First-principles data

When an O atom (bonded to 1 In, 2 Ga and 1 Zn; 2.85 Å from the defect) at interstitial H (charge +1; as a hydroxyl; nearest metals Zn at 2.3 Å, In at 2.5 Å, Zn at 2.6 Å, Ga at 2.6 Å and Zn at 2.8 Å) in InGaZnO₄ in the amorphous state is calculated with r2SCAN (remark: such values missed their lab check; a learned potential made the glass), the quadrupole coupling C_Q of ¹⁷O is -2.08 MHz and the field-gradient asymmetry η is 0.72.